Within HSE, SrLi2S2 (space group I41/amd) is found to have a volume per atom of 22.7 Å^3/atom.
Within r²SCAN, NbRu2 (space group P6_3/mmc) is found to have a volume per atom of 15.4 Å^3/atom.
W18O49 (tungsten violet oxide) (space group P2/m) (+0.75% biaxial strain in the (001) plane) was studied in HSE (remark: doubtful: the cell isn't fully relaxed), where its calculated band gap Eg equals 0.00 eV.
Within HSE, In3TiSn2O6 (space group C2/m) (C2/m order with 67% unlike pairs) is found to have a density of states within about 0.4 eV of the Fermi energy of 0.113 states/eV per atom and a largest local magnetic moment (spin contribution) of 0.760 Bohr magnetons.